Calculated properties

Task: estimate the GGA-PBE result for β-thorium diarsenide.
Answer: energy of formation -1.05 eV/atom

Q: What does r²SCAN+rVV10 give for PaTcP [P63/mmc]?
A: The volume is 18.0 Å³/atom.